Pb2Hg2S3Se [P3m1, No. 156]
functional: GGA-PBEsol
lattice constant a: 4.267 Å
lattice parameter c: 15.47 Å
theoretical density: 6.744 g/cm^3
mean nearest-neighbour (NN) spacing: 2.663 Å
minimum first-shell coordination distance d_min of Se: 2.632 Å
maximum first-shell bond length around selenium: 2.632 Å